Simulation summary

Calculations on the reaction Ru(EtCp)2* → Ru(cyclo[C(CHCH3)CHCHCHCH])(EtCp)* + H* on Ru(0001) precovered with 3.8 NH per nm² (simulation cell of 1.59 nm² in the surface plane) with rev-vdW-DF2 yield a length of the breaking C-H bond in the transition state of 1.44 angstrom, a magnitude of the TS imaginary frequency with the slab atoms held fixed of 858 cm⁻¹, a Q_ads^TS (Bader, net) of -0.16 e and a ZPE correction to Ea,fwd of -0.15 eV.